DFT results

With r2SCAN+U, we obtain for MnMoO3(SeO3)·H2O (space group P-1) a C11 of 103 GPa, a C12 of 38.1 GPa, a C13 of 44.4 GPa, a C22 of 86.3 GPa, a C23 of 37.7 GPa and a C33 of 97.3 GPa.

Calculations on BAsO3 (space group P21/c) with r2SCAN+rVV10 yield a C46 of -16.1 GPa.